Computed values

With HSE06+SOC, we obtain for substitutional S on Ge site 7 (3 Ti, 2 Ge and 1 Si neighbors) in plane 1 of the amorphous Ti0.50(Si,Ge)0.50/Si0.5Ge0.5 contact (wide sample 3) a segregation energy from the bulk of -2.31 eV and a shift of the electron barrier of -0.0473 eV.

Calculations on a Σ11(113) CSL boundary in Mo decorated with S in interstice 1 and C in interstice 3 with r2SCAN yield a segregation energy per defect of -2.37 eV, a boundary energy of -0.265 J/m², an excess volume of 0.806 Å and a specific resistance of 1.335 fΩ m².

Calculations on oxygen on Pt(111) at -0.5% strain with PET-MAD (a learned potential) yield a O adsorption energy at 1/4 ML of -2.07 eV, a O adsorption energy from 1/4 to 1/2 ML of -1.36 eV, a O adsorption energy from 1/2 to 1 ML of -0.157 eV and a upright O vibration at 1/4 ML of 457 cm⁻¹.

Calculations on oxygen on a monolayer of Al on Ru on Al(111) with PET-MAD (a learned potential) yield a O adsorption energy at 1/4 ML of -5.47 eV, a O adsorption energy from 1/4 to 1/2 ML of -5.60 eV, a O adsorption energy from 1/2 to 1 ML of -6.16 eV and a upright O vibration at 1/4 ML of 381 cm⁻¹.

Calculations on Sb for Si in plane 4 (site 1, with 4 Si as neighbours) at a contact of amorphous Pt0.50Si0.50 on Si, sample 1 with r²SCAN (VASP, relaxed) yield a segregation energy from the bulk of -0.591 eV, a shift of the electron barrier of -1.09 eV and a volume added by the dopant of 7.93 Å³.

With PET-MAD (a learned potential, free layers: 2, layers: 4), we obtain for O2 on Re_ML/Os(0001) (ε = -4%, θ_O = 1/2 ML) a O2 dissociation barrier of 0.00 eV and a O2 dissociative adsorption energy of -7.41 eV.

Calculations on a Σ3(111) GB in Ir with Si segregated to one large-volume and one small-volume substitutional site per 2-fold supercell with PET-MAD (a learned potential) yield a segregation energy per defect of -0.563 eV, a boundary energy of -1.31 J/m² and an excess volume of 1.80 Å.

Calculations on the Σ5(310) grain boundary of Mo doped interstitially with C at site 3 with PET-MAD (a learned potential) yield a segregation energy per defect of -2.15 eV, a boundary energy of -0.555 J/m² and an excess volume of 0.377 Å.

Calculations on a Σ5(100) twist grain boundary in Mo (structure 2) with a vacancy at the compressed site with LDA (CP2K, on a learned potential's structure) yield a specific resistance of 0.9832 fΩ m².

With PET-MAD (a learned potential), we obtain for P hopping along Si⁴⁺-O-Si⁴⁺ in amorphous SiO2, model A (across 2: Si-O-Si 123°) an energy change in the hop of -0.0403 eV and a migration barrier of 1.23 eV.

Calculations on Ga migration along the Si⁰-Si³⁺-O path at the Si(110)/SiO2 interface (model E, entry 2, Si-Si bond length 2.30 Å, Si-O-Si angle 121°) in the +1 charge state with HSE06 yield a formation energy relative to the atom in crystalline Si and a host with the same charge of -0.905 eV, an energy change in the hop of -0.281 eV and a migration barrier of 0.219 eV.

Calculations on the In-doped a-Ti0.50(Si,Ge)0.50/Si0.5Ge0.5 interface (sample 5, dopant on Si site 1 of the film, next to 1 Ti, 2 Ge and 2 Si) with PET-MAD (a learned potential, unrelaxed) yield a segregation energy from the bulk of -0.461 eV.

With PET-MAD (a learned potential), we obtain for O hopping along O-Si⁴⁺-O at a Si(111)/SiO2 interface, model A (around 12: Si-O-Si 133° and 130°) an energy change in the hop of -0.692 eV and a migration barrier of 0.27 eV.

With r²SCAN (VASP), we obtain for O adsorbed on monolayer Pb on Sc(0001) under +0.8% strain a O adsorption energy at 1/4 ML of -0.877 eV, a O adsorption energy from 1/4 to 1/2 ML of -1.00 eV, a O adsorption energy from 1/2 to 1 ML of -1.17 eV, a change in work function at 1/4 ML of 0.22 eV and a upright O vibration at 1/4 ML of 313 cm⁻¹.

With HSE06, we obtain for the O jump for entry 20 (2.36 Å Si–Si bond, 139° Si–O–Si bridge) of the model A Si(001)–SiO2 interface, following Ge (in place of Si⁰), Si²⁺ and BH (in place of O) in that order an energy change in the hop of -1.51 eV and a migration barrier of 1.44 eV.

Calculations on B for Ge in plane 4 (site 6, with 2 Ge and 2 Si as neighbours) at a contact of amorphous Ti0.50(Si,Ge)0.50 on Si0.5Ge0.5, wide sample 6 with a tunnelling model on r²SCAN (VASP, relaxed) yield a log10 of the contact resistivity in Ω cm² of -9.34.

Calculations on the Σ7(123) molybdenum bicrystal interface with oxygen incorporated interstitially at site 1 with PET-MAD (a learned potential) yield a segregation energy per defect of -2.56 eV, a boundary energy of -0.462 J/m² and an excess volume of 0.425 Å.

With LDA (CP2K, unrelaxed, basis: double-ζ polarised), we obtain for a Σ13(510) GB in Mo containing an interstitial S impurity in cavity 1 a specific resistance of 0.7311 fΩ m².

With a tunnelling model on HSE06+SOC, we obtain for Ga for Si in plane 1 (site 1, with 1 Ge and 3 Si as neighbours) at a contact of amorphous Ti0.33(Si,Ge)0.67 on Si0.5Ge0.5, sample 3 a log10 of the contact resistivity in Ω cm² of -9.11.

Calculations on a (10-15) grain boundary in ruthenium with oxygen occupying interstice 1 and replacing the host atoms at the spacious and compressed sites with PET-MAD (a learned potential) yield a segregation energy per defect of -1.66 eV, a boundary energy of -0.704 J/m² and an excess volume of 0.918 Å.

With r²SCAN (CP2K, relaxed), we obtain for Pb diffusion via the Si²⁺-O-Si⁴⁺ pathway (across 15, ∠Si-O-Si = 142°) at the rough SiO2/Si(001) interface an energy change in the hop of 0.515 eV and a migration barrier of 0.515 eV.

Calculations on O/Re(0001) at +1.5% strain with the mean of r²SCAN and BEEF-vdW yield a O adsorption energy at 1/4 ML of -3.66 eV, a O adsorption energy from 1/4 to 1/2 ML of -3.52 eV, a O adsorption energy from 1/2 to 1 ML of -3.06 eV, a change in work function at 1/4 ML of 0.095 eV, a upright O vibration at 1/4 ML of 525 cm⁻¹ and an energy of swapping the top two layers under oxygen of 0.00 eV/atom.

With PET-MAD (a learned potential), we obtain for a (10-13) grain boundary in Ru with S for its roomy atom a segregation energy per defect of 0.0076 eV, a boundary energy of 0.628 J/m² and an excess volume of 0.818 Å.

With PET-MAD (a learned potential, grain ang: 16, relaxed ang: 12), we obtain for a Σ9(221) grain boundary in Cu with O in hole 1 and O in hole 2 and O for its tight atom a segregation energy per defect of -0.76 eV, a boundary energy of -1.04 J/m² and an excess volume of 1.51 Å.